## rhombohedral KAcS2 in R-3m, #166, sulfur vacancy
the study of a defect in DD-RSH-CAM (with r2SCAN's lattice and size correction) results
EC − ED of the anion vacancy (DD-RSH-CAM): 0.93 eV
deepest defect level from the nearest band edge (DD-RSH-CAM): 2.05 eV

## tetragonal AcOCl in P4/nmm, #129, oxygen vacancy
the study of a defect in DD-RSH-CAM (with r2SCAN's lattice and size correction) results
EC − ED of the anion vacancy (DD-RSH-CAM): 1.79 eV
deepest defect level from the nearest band edge (DD-RSH-CAM): 3.06 eV

## NaPaO3 in Pnma, O vacancy
the study of a defect in DD-RSH-CAM (with r2SCAN's lattice and size correction) results
EC − ED of the anion vacancy (DD-RSH-CAM): 1.88 eV
deepest defect level from the nearest band edge (DD-RSH-CAM): 3.15 eV

## orthorhombic CaZnS2 in Pna21, #33, sulfur vacancy
the study of a defect in DD-RSH-CAM (with r2SCAN's lattice and size correction) results
EC − ED of the anion vacancy (DD-RSH-CAM): 2.20 eV
EA − E_VBM of the defect (DD-RSH-CAM): 3.91 eV
deepest defect level from the nearest band edge (DD-RSH-CAM): 2.20 eV